First-principles data

Task: estimate the r2SCAN on r2SCAN+rVV10 geometries result for a free-standing (101)-oriented anatase TiO2 film (I41/amd, 6 cation layers thick) (2×1 cell, bare, 1 Ba_Ti + 1 V_O per 39 Å² cell, dopants in the second cation layer) (remark: not checked against measurements).
Answer: solution energy (taking up rock-salt BaO and giving off rutile TiO2) 0.302 eV per Ba and change on doping in the vacuum-level step (face near the dopants minus far face) 0.29 eV